r²SCAN+SOC gives Ti_{Si} in FeSi₂ (iron disilicide) (P4/mmm, No. 123) (substituted fraction x = 1/16) a density of states within about 0.4 eV of the Fermi energy of 0.398 states/eV per atom.

DD-RSH-CAM gives neutral Ge_{Ag} in CaAg₂GeF₈ (Cmmm, No. 65) (supercell size: 24 atoms) (remark: doubtful) a calculated largest energy gap near the Fermi level of 4.265 eV.

optPBE-vdW gives FeCuO (P4/nmm) (remark: not the ground state) a total magnetic moment per atom of 1.00 Bohr magnetons per atom.

r²SCAN+SOC gives Cl substituting for S in Nb5S4 (I4/m) (1 in 12) (remark: doubtful: it includes the strain energy of another functional's geometry) a substitution energy of 1.38 eV.

HISS gives a (001) thin film of MnGaSn (~12 Å thick, outermost Sn replaced by Zn) a total magnetic moment per atom of 1.14 Bohr magnetons per atom.

r²SCAN gives Co substituting for Pd in PdCuAl2 (Fm-3m) (1 in 8) a cell length a of 5.986 Å, an average nearest-neighbor distance at the 8-coordinate dopant site of 2.508 Å and a ΔV/V (per-atom volumes) of -1.421 %.

PBEsol gives the (010) facet of LuWO₄ (P2/c, No. 13) (16.4 Å thick layer) a WF of 3.71 eV.

HSE06 predicts that CuAg₃Hg₂Si₂Se₄Te₄ (C2, No. 5) has a strong optical absorption onset E_onset at 10 μm⁻¹ of 2.130 eV, a power reflection coefficient at 589 nm of 32.54 %, a 589 nm refractive index of 3.600, a 589 nm extinction coefficient of 0.432, a 193 nm refractive index of 1.968 and a 193 nm extinction coefficient of 1.834.